DFT results

1. NiCp2 adsorbed on bare monoclinic ZrO2(-111), coverage 0.75 per nm², intact: ωB97M-V//r²SCAN+rVV10 (remark: not checked against measurements) adsorption energy, negative when adsorption is favourable -1.09 eV
2. NH2 on clean Ru(10-10), molecular adsorbate, areal density 1.09 nm⁻²: r²SCAN+rVV10 (remark: this method missed its lab check) adsorption energy, negative when adsorption is favourable -3.63 eV
3. NbCl5 adsorbed on bare monoclinic HfO2(-111), coverage 0.76 per nm², intact: rev-vdW-DF2//r²SCAN+rVV10 (remark: not checked against measurements; at best metastable, as a reacted form is lower in r2SCAN+rVV10) adsorption energy, negative when adsorption is favourable -2.89 eV
4. MoOCl4/Si-terminated Mo3Si(110) with an O precoverage of 14.8 nm⁻², surface cell area 1.35 nm²: RPBE//rev-vdW-DF2 (remark: the same calculation in rev-vdW-DF2 missed its lab check on clean surfaces; the surface itself rearranges; an adsorbed state may be short-lived; only a state on top of the layer, and a chemisorbed one may have been missed; it may split as it lands; the layer has a lower arrangement that the search missed) surface binding energy of the adsorbate, Eb (negative if bound) 0.28 eV
5. adsorbed H2O on Ir(111) with preadsorbed Cl at 7.8 atoms/nm², surface cell area 1.03 nm²: rev-vdW-DF2 (remark: this method missed its lab check on clean surfaces; the layer rearranges into a higher form than its reference, and a lower one may exist; the search may have missed a lower arrangement of the layer) surface binding energy of the adsorbate, Eb (negative if bound) -0.83 eV, change in E_ads with respect to the pristine surface (positive = less strongly bound) -0.30 eV
6. pyridine adsorbed on Si(100)-(2×1), with one Br on each dimer atom, molecular adsorbate, areal density 0.85 nm⁻²: RPBE-D3//r²SCAN+rVV10 (remark: not checked against measurements) adsorption energy, negative when adsorption is favourable -0.33 eV
7. dicobalt hexacarbonyl tert-butylacetylene adsorbed on fluorinated rutile SnO2(110), with 4.7 terminal F and 4.7 bridging F per nm², molecular adsorbate, areal density 0.78 nm⁻²: RPBE-D3//r²SCAN+rVV10 (remark: not checked against measurements; the gap nearly closes, so it's sensitive to the cell and method; depends on the slab's thickness) adsorption energy, negative when adsorption is favourable -1.26 eV
8. CoCp(CO)2 adsorbed on chlorinated rutile TiO2(110), with 2.6 terminal Cl and 2.6 bridging Cl per nm², coverage 0.87 per nm², intact: rev-vdW-DF2//r²SCAN+rVV10 (remark: not checked against measurements; depends on the slab's thickness) adsorption energy, negative when adsorption is favourable -0.94 eV
9. atomic Cl surface species on the Al-terminated (10-11) face of Ni2Al3: rev-vdW-DF2 (remark: this method missed its lab check) surface binding energy of the adsorbate, Eb (negative if bound) -4.35 eV, energy of formation from HCl(g) and H2(g) -2.07 eV
10. TaF5 adsorbed on Si-terminated TaSi2(10-12) precovered with 17.7 Ta per nm², 1.53 nm² cell: r²SCAN+rVV10//rev-vdW-DF2 (remark: the same calculation in rev-vdW-DF2 missed its lab check on clean surfaces; an adsorbed state may be short-lived; the layer has a lower arrangement that the search missed) surface binding energy of the adsorbate, Eb (negative if bound) -5.47 eV, change in E_ads with respect to the pristine surface (positive = less strongly bound) -4.55 eV
11. SiMe3Cl adsorbed on bare tetragonal W2N(001), of the β-Mo2N type, coverage 0.68 per nm², intact: rev-vdW-DF2 (remark: the same calculation in r2SCAN+rVV10 missed its lab check; the surface is metastable, as it has a lower form; at best metastable, as a reacted form is lower in r2SCAN+rVV10) adsorption energy, negative when adsorption is favourable -0.85 eV
12. atomic I adsorbed on Si-terminated MnP-type RhSi(011) (axes b < a < c) precovered with 8.8 Cl per nm², surface cell area 1.58 nm²: r²SCAN+rVV10//rev-vdW-DF2 (remark: the same calculation in rev-vdW-DF2 missed its lab check on clean surfaces) surface binding energy of the adsorbate, Eb (negative if bound) -2.13 eV, change in E_ads with respect to the pristine surface (positive = less strongly bound) 0.46 eV
13. (CH3)3CNH2 on the mixed hafnium/nitrogen-terminated HfN (100) surface: optB88-vdW//rev-vdW-DF2 (remark: the same calculation in rev-vdW-DF2 missed its lab check) surface binding energy of the adsorbate, Eb (negative if bound) -1.40 eV, formation energy referenced to gas-phase CH4, NH3 and H2 1.20 eV
14. AlH2(Me-amd) adsorbed on Al/Ru-terminated RuAl(110), Me-amd: N,N'-dimethylacetamidinate: r²SCAN+rVV10//rev-vdW-DF2 (remark: the same calculation in rev-vdW-DF2 missed its lab check; the slab's lower magnetic state isn't used) surface binding energy of the adsorbate, Eb (negative if bound) -4.41 eV, E_form using solid Al and CH4, NH3 and H2 gases as references 0.34 eV
15. Si3H8 adsorbed on Si-terminated NbSi2(10-12) precovered with 6.5 Br per nm², 1.53 nm² cell: rev-vdW-DF2 (remark: this method missed its lab check on clean surfaces; the surface itself rearranges; an adsorbed state may be short-lived) surface binding energy of the adsorbate, Eb (negative if bound) -0.43 eV
16. SiH3CH3 adsorbed on the Ni/Si-terminated (111) surface of NiSi at an acetylacetonate precoverage of 1.9 nm⁻², 1.54 nm² cell, acac: acetylacetonate: rev-vdW-DF2 (remark: this method missed its lab check on clean surfaces) surface binding energy of the adsorbate, Eb (negative if bound) -0.40 eV